Computed values

film of Mo₅Ge₃ (101) on Sr₃SiO₅ (110)
functional: r2SCAN+rVV10
remark: this method failed a lab check: work of separation
work of separation W_sep: 1.36 J/m²

film of AlP (100) on RbNdS₂ (101̄4), lattice match 2
functional: r2SCAN+rVV10
work of separation W_sep: 0.339 J/m²
minimum interfacial distance: 2.14 Å
interface dipole potential: 1.53 eV

amorphous Al₂O₃ with a Ta metal gate
functional: DFT-r2SCAN
remark: a learned potential made the glass; this method failed a lab check: effective work function on HfO₂
Φ_m,eff: 3.81 eV

film of NiSi₂ (110) on Sr₂GeSe₄ (100)
functional: r2SCAN+rVV10
remark: this method failed a lab check: work of separation
work of separation W_sep: 0.618 J/m²

film of Au (111) on LaCuO₂ (011̄2)
functional: r2SCAN+rVV10
minimum interfacial distance: 2.35 Å
interface dipole potential: 1.56 eV

SrCd₂Ga₂(112) surface in I4/mmm
functional: DFT-r2SCAN
workfunction: 3.9 eV

TiMo in Cmmm
functional: DFT-r2SCAN
total magnetic moment per atom: 0.0 μB per atom

P63/mmc BN(0001) on P63/m Si3N4(10-10)
functional: r2SCAN+rVV10
work of separation W_sep: 0.556 J/m²
minimum interfacial distance: 2.00 Å
interface dipole potential: -1.70 eV